compound, space group, measured, theory, remark, formation energy [eV per atom]
Ta2AuPd, Pmmm, -, WC, -, -0.2
monoclinic lutetium gallium aluminum oxide (LuGaAl2O6), #8, -, MACE-MPA-0 (machine-learned potential), -, -3.0
Cu2SnO3, Cc, -, PBE+D3(BJ), doubtful: it includes the strain energy of another functional's geometry, -0.7
hexagonal intermetallic YZn5, #191, -, PBEsol, -, -0.3
monoclinic Ga4Al2PAs5, #8, -, PET-OMat-S (machine-learned potential), -, -0.4
sulvanite Cu3NbTe4, -, -, LDA, -, -0.3
α-WC, -, formation enthalpy = -37.7 kJ/mol (298 K), TPSS, doubtful: it includes the strain energy of another functional's geometry, -0.2
rhombohedral lead germanide (Pb3Ge2), #166, -, MACE-MPA-0 (machine-learned potential), doubtful: it includes the strain energy of another functional's geometry, 0.2